Calculated properties

cadmium selenide(001) surface in P4$_{2}$/mnm, #136, d$_{slab}$ = 10.8 Å by DFT-r2SCAN -> VBM depth below vacuum 5.87 eV [measured: CdSe (wurtzite, P63mc): ionisation energy 6.62 eV (photothreshold)]